Computed values

[r2SCAN meta-GGA] Y-Mg-Pt-Zn compound Y2MgPt4Zn3 (#115): formation energy = -0.88 eV/atom
[r2SCAN meta-GGA] Sr2PtAuN (P4/mmm): elastic constant (C11) = 112 GPa, elastic constant (C12) = 28.4 GPa, elastic constant (C13) = 45.2 GPa, elastic constant (C33) = 267 GPa, elastic constant (C44) = 25.2 GPa, elastic constant (C66) = 24.9 GPa
[r2SCAN meta-GGA] Ba-Pd-In compound BaPd4In2 (#140): field gradient Vzz (Ba) = 15.6 ×10²¹ V/m², field gradient's asymmetry (Ba) = 0.00, quadrupole coupling size (Ba) = 89.1 MHz, highest NQR line (Ba) = 44.6 MHz, field gradient Vzz (Pd) = 7.60 ×10²¹ V/m², field gradient's asymmetry (Pd) = 0.56
[r2SCAN shifted to the HSE06 gap] Rb2Zn(N3)4 (#29): onset of direct absorption at 1 per μm = 5.27 eV, theoretical onset above band gap = 0.01 eV, onset of direct absorption at 10 per μm = 5.48 eV, direct absorption at 589 nm = 0.00 per μm, efficiency of an ideal solar cell 0.5 μm thick by direct absorption = 0.0 %
[r2SCAN meta-GGA] V6P2N (#12): plasma frequency = 3.33 eV, rms Fermi velocity = 2.97 ×10⁵ m/s, resistivity times mean free path = 13.9 ×10⁻¹⁶ Ω m², lowest plasma frequency = 3.01 eV, highest plasma frequency = 3.49 eV, resistivity times mean free path along best axis = 12.2 ×10⁻¹⁶ Ω m²
[r2SCAN meta-GGA] Hf-Ni-Pt-Al compound Hf3NiPt2Al3 (#189): bulk modulus = 170 GPa
[r2SCAN meta-GGA] In-Ga-Sn compound In2Ga7Sn (#65): reflectance (450 nm) = 84 %, reflectance (550 nm) = 83 %, reflectance (633 nm) = 84 %, reflectance (650 nm) = 84 %
[r2SCAN meta-GGA] Ce-Ac-Pt compound Ce2AcPt4 (#71): mean Bader basin volume (Ce) = 19.9 Å³, mean Bader basin volume (Ac) = 23.9 Å³, mean Bader basin volume (Pt) = 26.3 Å³
[r2SCAN+U+rVV10] cesium nickel bromide (Cs3NiBr5) (#12): formation energy = -1.58 eV/atom
[r2SCAN+U] K2Cu(CO3)2 (Fdd2): electrons per atom (filled shells, O 2p) = 4.8, band centre from the valence band top (filled shells, O 2p) = -3.22 eV
[r2SCAN meta-GGA] La2AlSi2 (P4/mbm): electrons per atom (filled shells, Si 3p) = 2.8, band centre from the Fermi level (filled shells, Si 3p) = -2.72 eV
[r2SCAN+rVV10] magnesium chromium telluride (MgCr2Te4) (#227): gap slope with pressure = -6.8 meV/GPa, theoretical gap slope with log volume = 0.37 eV, theoretical least direct gap slope with log volume = -1.91 eV, log moment slope with log volume = 0.57, hydrostatic bulk modulus = 54.8 GPa